Computed values

compound; symmetry; theory; result
Ga4Ir3RhSr2; P-4m2; r2SCAN; "mean Bader basin volume V_Bader of Sr 17.3 Å^3; mean Bader basin volume V_Bader of Rh 20.4 Å^3; mean Bader basin volume V_Bader of Ir 25.8 Å^3; mean Bader basin volume V_Bader of Ga 14.4 Å^3"
NbBa3F10; Cmcm; r2SCAN; "mean Bader basin volume V_Bader of Ba 23.4 Å^3; mean Bader basin volume V_Bader of Nb 10.2 Å^3; mean Bader basin volume V_Bader of F 13.9 Å^3"
Ga3Na5F14; P21/c; r2SCAN; "mean Bader basin volume V_Bader of Na 8.6 Å^3; mean Bader basin volume V_Bader of Ga 6.4 Å^3; mean Bader basin volume V_Bader of F 14.7 Å^3"
HfUNa2N4; P2/m; r2SCAN; "mean Bader basin volume V_Bader of Na 8.6 Å^3; mean Bader basin volume V_Bader of U 15.2 Å^3; mean Bader basin volume V_Bader of Hf 11.2 Å^3; mean Bader basin volume V_Bader of N 16.5 Å^3"
La6Pt3Ag; P21/m; r2SCAN; "mean Bader basin volume V_Bader of La 27.9 Å^3; mean Bader basin volume V_Bader of Pt 37.2 Å^3; mean Bader basin volume V_Bader of Ag 37.7 Å^3"
Au2AgSr3; Cmmm; r2SCAN; "mean Bader basin volume V_Bader of Sr 20.1 Å^3; mean Bader basin volume V_Bader of Ag 34.6 Å^3; mean Bader basin volume V_Bader of Au 37.0 Å^3"
Hf6FePt2; Amm2; r2SCAN; "mean Bader basin volume V_Bader of Hf 16.2 Å^3; mean Bader basin volume V_Bader of Fe 19.8 Å^3; mean Bader basin volume V_Bader of Pt 27.1 Å^3"
Pt2Ca3Ge3; Cmcm; r2SCAN; "mean Bader basin volume V_Bader of Ca 13.8 Å^3; mean Bader basin volume V_Bader of Pt 27.6 Å^3; mean Bader basin volume V_Bader of Ge 24.0 Å^3"
PdRh2CoLa6; R3; r2SCAN; "mean Bader basin volume V_Bader of La 28.8 Å^3; mean Bader basin volume V_Bader of Co 25.4 Å^3; mean Bader basin volume V_Bader of Rh 31.1 Å^3; mean Bader basin volume V_Bader of Pd 31.4 Å^3"
Ni2HfY; P4/mmm; r2SCAN; "mean Bader basin volume V_Bader of Y 16.1 Å^3; mean Bader basin volume V_Bader of Hf 14.0 Å^3; mean Bader basin volume V_Bader of Ni 20.0 Å^3"
Yb2Na4SiP4; Cc; r2SCAN; "mean Bader basin volume V_Bader of Na 10.5 Å^3; mean Bader basin volume V_Bader of Yb 17.6 Å^3; mean Bader basin volume V_Bader of Si 9.4 Å^3; mean Bader basin volume V_Bader of P 39.4 Å^3"
AgCa2Ba; Immm; r2SCAN; "mean Bader basin volume V_Bader of Ba 36.7 Å^3; mean Bader basin volume V_Bader of Ca 33.2 Å^3; mean Bader basin volume V_Bader of Ag 51.2 Å^3"